First-principles data

r2SCAN run on MoW6N7 in Cm, #8, V_N^0 defect (site 5 of 7), 42-atom cell, chemical potentials of the pure elements (remark: doubtful: it includes the strain energy of another functional's geometry) finished: E_f = -0.29 eV
PBEsol run on In2Ga2Se3Te, As substituting for Se (site 3 of 3) in a sheet, 8.33% As (remark: doubtful) finished: vacuum work function = 5.35 eV
PBEsol run on Ru4GeSi3 in R3, #146, Ge_Si^0 defect, 32-site supercell finished: theoretical energy gap between occupied and unoccupied states = 0.195 eV
r2SCAN+D4 run on alpha-Al2O3 in R-3c, (0001) surface, 8.7 Å film (remark: doubtful: it includes the strain energy of another functional's geometry) finished: surface energy γ = 2.08 J/m2 [observed: Al2O3 (R-3c): mean surface energy = 1 J/m² (from equilibrium with liquid nickel, sessile drop)]
revPBE run on Ni5Pd2 in C2/m, #12, (100) slab, film thickness 8.3 Å finished: net magnetic moment μ = 0.59 μ_B/atom
BLYP run on Sc3In3Ga2BAl3N12 in P3, #143 (remark: doubtful: it includes the strain energy of another functional's geometry) finished: mixing enthalpy with respect to P31m Sc3Ga5BAl3N12 and P31m Sc3In5BAl3N12 = 10.21 meV per atom
WC run on ZnCd2SeTe2 in P3m1, #156, (11-20) slab, film thickness 4.4 Å finished: ionization potential = 5.47 eV
PBEsol run on Ni2Co in C2/m, #12, (100) slab, film thickness 12.0 Å finished: vacuum work function = 5.20 eV
vdW-DF run on HfTiO4 in Pmc21, In substituting for Ti, 1 in 4 finished: total spin moment m_s of the cell = 1 μB, max. atomic spin moment m_s = 0.342 μB
PBE+D3(BJ) run on TiSn2S6 in C2/m, sheet, 2 layers finished: ionization potential = 6.40 eV
LDA run on Al6Co in R-3m, #166 finished: length of lattice vector a = 2.792 angstrom, c lattice constant = 45.56 angstrom
PBEsol run on TaTiCN in R3m, #160, V_Ta^0 defect, 28-atom cell, chemical potentials of the pure elements finished: E_f = 3.25 eV
PBEsol run on Sc6Se3TeS5, ultrathin sheet (remark: doubtful) finished: E_vac − E_CBM = 5.11 eV
PBE run on RuO2 (ruthenium dioxide) in P42/mnm, #136, (001) slab, film thickness 7.8 Å finished: average nearest-neighbor distance = 1.897 angstrom, film thickness t from the outermost nuclear positions = 6.069 angstrom, minimum distance between any two atoms = 1.843 angstrom
PBE run on Cu2Sb in P4/nmm, neutral Cu-on-Sb antisite, 24-atom cell finished: mean outward relaxation of the nearest neighbours around the defect = -0.057 angstrom, maximum host-atom displacement = 0.135 angstrom
EAM (force field) run on NiFe2 in P-3m1, #164, (10-10) slab, film thickness 7.0 Å finished: surface energy γ = 1.90 J/m2
LDA run on orthorhombic zinc monoantimonide, Te_Sb defect, 1/16 substitution (remark: doubtful: it includes the strain energy of another functional's geometry) finished: ΔE_sub = 0.22 eV
PBE0@PBE run on HfSnSiO6 in P2, #3 finished: theoretical band gap = 6.03 eV
SevenNet-0 (machine-learned potential) run on 2H-tungsten diselenide, V_Se^0 defect, supercell of 24 atoms, under selenium-rich conditions (remark: doubtful: it includes the strain energy of another functional's geometry) finished: E_f = 2.79 eV
PBEsol run on ZnAg3 in Pm-3m, #221, (111) slab, film thickness 4.6 Å finished: surface energy γ = 0.95 J/m2
LDA run on GeCrTe3, ultrathin sheet finished: max. atomic spin moment m_s = 2.725 μB
PBEsol run on AlGa2In2P5 in Cm, #8, V_P^0 defect (next to 1 Al and 3 In), 30-site supercell (remark: doubtful) finished: total spin moment m_s of the cell = 0.000 μB, max. atomic spin moment m_s = 0.000 μB
LDA run on CsCl-type rubidium bromide, (110) slab, film thickness 14.4 Å finished: surface energy γ = 0.24 J/m2
MACE-MPA-0 (machine-learned potential) run on Sc3P2 in P4/m finished: elastic modulus C44 = 57.34 GPa
PBEsol run on Hg2Mg in C2/m, #12, (001) slab, film thickness 6.8 Å finished: surface energy γ = 0.69 J/m2
PBEsol run on GaAl4P3As2 in R3m, (11-20) surface, 3.9 Å film finished: average nearest-neighbor distance = 2.328 angstrom, film thickness t from the outermost nuclear positions = 2.611 angstrom, minimum distance between any two atoms = 2.292 angstrom
PET-OMat-S (machine-learned potential) run on Ni3Ru in Pmmn, #59 finished: volume per atom = 11.6 A^3/atom
PBEsol run on BiSbP2O8 in Pm finished: volume per atom = 13.4 A^3/atom
WC run on CoMgCr4O8 in F-43m, N substituting for O (next to 1 Co and 3 Cr), 12.5% N (remark: not the ground state) finished: total spin moment m_s of the cell = 14 μB, max. atomic spin moment m_s = 2.687 μB
PBE+D3(BJ) run on ZrHfS4 in P-3m1, #164 finished: E_f = -1.68 eV/atom
r2SCAN run on Ga4GeS8 in C2/m, #12, (110) slab, film thickness 7.0 Å (remark: doubtful: it includes the strain energy of another functional's geometry) finished: surface energy γ = -0.02 J/m2
PBE run on B20 RhGe in P213 (remark: doubtful) finished: DOS within ~0.2 eV of E_F = 0.216 states/eV per atom